| compound | space group | method | enthalpy of formation [eV per atom] |
|---|---|---|---|
| NiCrTiS4 | Imma | r²SCAN | -1.12 |
| Ag2PdF4 | I4/mmm | r²SCAN | -1.25 |